First-principles data

Q: What does SCAN+rVV10 give for Hf3Zr3RhSb2 in P31m?
A: The density of states within about 0.4 eV of the Fermi level is 0.717 states/eV per atom.

Task: estimate the LDA result for IrCoRhAl4 in Amm2.
Answer: density of states within about 0.4 eV of the Fermi level 0.424 states/eV per atom

Task: estimate the r2SCAN+SOC result for a neutral carbon interstitial defect (C_i) in PtAgCuAl9 in P4mm, tetragonal (48-atom cell).
Answer: density of states within about 0.4 eV of the Fermi level 0.293 states/eV per atom

Q: What does r²SCAN give for a chlorine atom occupying a selenium lattice site (ClSe) in a sheet of Pd2Te2SeS (1 in 4)?
A: The density of states within about 0.4 eV of the Fermi level is 0.416 states/eV per atom.

Task: estimate the r²SCAN result for a gold atom occupying a palladium lattice site (AuPd) (6-fold site) in LuPdAl in P31m, trigonal (1 in 9).
Answer: density of states within about 0.4 eV of the Fermi level 0.562 states/eV per atom

Task: estimate the GGA-PBEsol result for Ir5InAl4 in P4/mmm, tetragonal.
Answer: density of states within about 0.4 eV of the Fermi level 0.223 states/eV per atom

Task: estimate the HSE result for Ta substituting for V in V2PdAuS4 in P-3m1 (1 in 8).
Answer: density of states within about 0.4 eV of the Fermi level 0.238 states/eV per atom

Q: What does LDA give for Ti3Mo3Al2 in R32, rhombohedral?
A: The density of states within about 0.4 eV of the Fermi level is 1.103 states/eV per atom.

Q: What does GGA-PBEsol give for Fe substituting for Ni in NiCo2S4 in I41/amd (1 in 4)?
A: The density of states within about 0.4 eV of the Fermi level is 0.562 states/eV per atom.

Q: What does OFR2 give for a rhodium atom occupying a cobalt lattice site (RhCo) in LaCo2 in Fd-3m, cubic (6.25% Rh)?
A: The density of states within about 0.4 eV of the Fermi level is 1.006 states/eV per atom, the spin polarisation near the Fermi level is -42.53 %, the net spin moment of the cell is 9.611 μB and the largest spin moment on one atom is 0.841 μB.

Task: estimate the HSE result for Ag substituting for Au in AuAl in Pnma (25% Ag) (remark: doubtful: the cells may differ in a second way, such as a distortion that only some of them made, so their differences needn't come from the stated change).
Answer: density of states within about 0.4 eV of the Fermi level 0.184 states/eV per atom

Task: estimate the r²SCAN result for a bismuth atom occupying a cobalt lattice site (BiCo) in cobalt distannide in I4/mcm, tetragonal (1 in 8).
Answer: density of states within about 0.4 eV of the Fermi level 0.594 states/eV per atom

Q: What does GGA-PBEsol give for Ga substituting for Al in La6Al2NO in Fm-3m (1 in 8)?
A: The density of states within about 0.4 eV of the Fermi level is 0.587 states/eV per atom.

Task: estimate the rVV10 result for HfSTe in P21/m, monoclinic.
Answer: density of states within about 0.4 eV of the Fermi level 0.149 states/eV per atom

Q: What does r²SCAN give for a neutral Co vacancy in TaRuCo in P63/mmc (36-atom cell)?
A: The density of states within about 0.4 eV of the Fermi level is 0.637 states/eV per atom.

Task: estimate the GGA-PBEsol result for a neutral Y vacancy (next to 6 Al, 12 Ni and 2 Y) in YNi3AlB in P6/mmm (36-atom cell).
Answer: density of states within about 0.4 eV of the Fermi level 0.519 states/eV per atom